Sc3Co4P4 (Immm) by r2SCAN meta-GGA -> ρλ along the worst axis 117 ×10⁻¹⁶ Ω m²
DyCu4Al8 (I4/mmm) by r2SCAN meta-GGA -> elastic modulus c11 210 GPa, elastic modulus c12 72.4 GPa, elastic modulus c13 62.5 GPa, elastic modulus c33 217 GPa, elastic modulus c44 69.0 GPa, elastic modulus c66 83.1 GPa
ErCuP2 (Pnma) by r2SCAN meta-GGA -> Er 5d contribution to N(EF) in states per eV per Er atom 0.099, Cu 3d contribution to N(EF) in states per eV per Cu atom 0.071, P 3p contribution to N(EF) in states per eV per P atom 0.13
C28H28N2O8 (P-1) by r²SCAN+rVV10 -> average electron effective mass 16.00 mₑ
CaSO3 (calcium sulfite) (Ama2) by r²SCAN shifted to the HSE06 gap -> index of refraction for a-polarized light (589 nm) 1.78, index of refraction along b at a wavelength of 589 nm 1.65, c-axis refractive index at 589 nm 1.76
KMgAsSe3 (P2_1/m) by r²SCAN+rVV10 -> m*_DOS (electrons) 0.63 mₑ, NC (300 K) 1.2e+19 cm^-3, ΔE to next CB 0.89 eV, effective mass of holes 0.80 mₑ, m*_DOS,h 3.3 mₑ, NV (300 K) 1.5e+20 cm^-3
AgCu7F12 (R-3) by r²SCAN+U -> density of states at the Fermi level 0.53 per eV per atom
K4OsO4 (I4/m) by r²SCAN shifted to the HSE06 gap -> refractive index n (λ → ∞) 1.88, optical permittivity ε_opt 3.55, refractive index n (λ = 589 nm) 1.96, birefringence Δn at long wavelengths 0.179, birefringence value (Δn) at λ = 589 nm 0.203, photon energy hν at the 1 per micron onset of direct absorption 2.33 eV
Rb3TlCe2Se6 (C2/m) by r²SCAN+rVV10 -> energy separation ΔE to the next valence band 0.65 eV
Cr3Mn2N (P4_1) by r2SCAN meta-GGA -> mean Bader effective charge QB of Cr 0.67 e, mean Bader effective charge QB of Mn -0.20 e, mean Bader effective charge QB of N -1.61 e
HfMnAl2 (Cmcm) by r2SCAN meta-GGA -> Hf 5d contribution to N(EF) in states per eV per Hf atom 0.36, Mn 3d contribution to N(EF) in states per eV per Mn atom 0.39, Al 3p contribution to N(EF) in states per eV per Al atom 0.089
BaFe12O19 (P63/mmc) by r²SCAN+U -> dNN(Fe–O) 1.86 Å, dNN(Ba–O) 2.88 Å